Simulation summary

Within PBEsol, CaLa2Pt2 (P4/mbm) is found to have a density of states N(E) averaged over approximately E_F ± 0.2 eV of 0.789 states/eV per atom. A Ge-for-C substitution (Ge_{C}) (site 1 of 3) in Nb₆C₃N (R3, rhombohedral) (1 in 12) was studied in PBEsol, where its density of states N(E) averaged over approximately E_F ± 0.4 eV equals 0.438 states/eV per atom. Within r2SCAN, the (100) facet of Cu₃LaP₂ (C2/m, monoclinic) (6.6 Å film) is found to have a γ_surf of 1.5 J/m2. Within r2SCAN, In substituting for Ag (next to 10 Ag and 2 Pd) in Pd2Ag7 (P-31m) (1 in 21) is found to have an energy of substitution of -0.2 eV. The (100) facet of Ga₂Zr₂Hf (P4/mbm, tetragonal) (10.8 Å film) was studied in r2SCAN, where its WF equals 3.8 eV. Within optB88-vdW, a film with its surfaces parallel to the (101̄0) planes of InAuZr (about 12 Å thick (on the ordered crystal's own axes)) is found to have a density of states N(E) averaged over approximately E_F ± 0.2 eV of 0.811 states/eV per atom. The (110) facet of BiNa₂Rb (Fm3̄m, cubic) (8.5 Å film) was studied in HISS (remark: doubtful: it includes the strain energy of another functional's geometry), where its γ_surf equals 0.3 J/m2. Within r²SCAN+SOC, a Pt-for-Rh substitution (Pt_{Rh}) (next to 10 Ir and 2 Rh) in Rh₃Ir₅ (Cmmm, orthorhombic) (1 in 12) is found to have a density of states N(E) averaged over approximately E_F ± 0.4 eV of 1.057 states/eV per atom. A Mo-for-Nb substitution (Mo_{Nb}) in wolframite-type NbGaO₄ (1 in 8) was studied in r²SCAN+D3(BJ), where its total magnetization of the cell equals 1 Bohr magnetons and its maximum local spin moment equals 0.561 Bohr magnetons. A Ga-for-Zn substitution (Ga_{Zn}) in ZnCu₂O₄ (I4₁/amd, tetragonal) (1 in 4) was studied in SevenNet-0 (machine-learned potential) (remark: not the ground state), where its energy of substitution equals -1.5 eV. The (100) facet of ZnMgO₂ (Pmmn, orthorhombic) (4.5 Å film) was studied in LDA, where its WF equals 4.3 eV. Within GAM, the (101̄0) facet of NiPd₅ (R32, rhombohedral) (5.4 Å film) is found to have a density of states N(E) averaged over approximately E_F ± 0.2 eV of 1.826 states/eV per atom, a spin polarisation near the Fermi level of -76.75 % and a maximum local spin moment of 1.058 Bohr magnetons. Pd₂Nb (Immm, orthorhombic) was studied in HSE06 (remark: doubtful: it includes the strain energy of another functional's geometry), where its formation energy equals -0.5 eV/atom. The (110) facet of VGeO₄ (I4₁md, tetragonal) (6.6 Å film) was studied in mBEEF (remark: doubtful: it includes the strain energy of another functional's geometry), where its γ_surf equals 0.9 J/m2. An Ag-for-Pt substitution (Ag_{Pt}) in PdPt₂Si₄ (R3̄m, rhombohedral) (1 in 8) was studied in r²SCAN+SOC (remark: doubtful: it includes the strain energy of another functional's geometry), where its energy of substitution equals 2.9 eV. A neutral Sc-on-Cu antisite (Sc_{Cu}) in Cu₂Rh₄Sc₂B (I4/mmm, tetragonal) (36-atom cell, from the pure elements) was studied in r2SCAN, where its E_form equals -0.2 eV.